DFT results

optB88-vdW run on intermetallic Ca2Rh (No. 225) finished: E_form = -0.4 eV/atom
PBEsol run on dimanganese nitride (No. 136) finished: E_form = -0.4 eV/atom
LDA run on intermetallic TaCo2Al5 (No. 139) finished: E_form = -0.5 eV/atom
PBEsol run on Lu2CN2O2 (No. 164) finished: E_form = -2.2 eV/atom
rMS-RPBEl run on Ti2CN (No. 12) (remark: doubtful: it includes the strain energy of another functional's geometry) finished: E_form = -1.3 eV/atom
TM run on Hf6GaSi (P-6m2) finished: E_form = -0.3 eV/atom
MACE-MPA-0 (machine-learned potential) run on intermetallic Ta4FeZn (No. 123) finished: E_form = 0.0 eV/atom
SevenNet-l3i5 (machine-learned potential) run on RbLiGeF6 (No. 149) finished: E_form = -2.8 eV/atom
PBEsol run on SrNiPdGe (strontium nickel palladium germanide) (No. 187) finished: E_form = -0.5 eV/atom
PBEsol run on NbCo3Ge2 (niobium cobalt germanide) (No. 123) finished: E_form = -0.2 eV/atom
r2SCAN run on intermetallic Fe3Co3Pt2 (No. 69) (remark: doubtful: it relaxed to a cell whose proportions differ from the given one's by over 8%) finished: E_form = -0.2 eV/atom
r2SCAN run on LaPb2BiO6 (lanthanum lead bismuth oxide) (No. 148) finished: E_form = -1.8 eV/atom
PBEsol run on lithium gallium selenide (No. 122) finished: E_form = -0.9 eV/atom
RPA@r²SCAN run on intermetallic Au2In (No. 194) finished: E_form = -0.1 eV/atom
PBEsol run on intermetallic SrAu3Ga (No. 107) finished: E_form = -0.5 eV/atom
AM05 run on intermetallic Pu4LuCo3 (No. 140) (remark: doubtful: it includes the strain energy of another functional's geometry) finished: E_form = -0.1 eV/atom